Simulation summary

LDA gives Ge3Hf2SiTa6 [C2] (remark: doubtful: it includes the strain energy of another functional's geometry) a formation enthalpy of -0.5 eV/atom.
r2SCAN predicts that KNaCu2S2 [Pnnm] has a formation enthalpy of -0.8 eV/atom.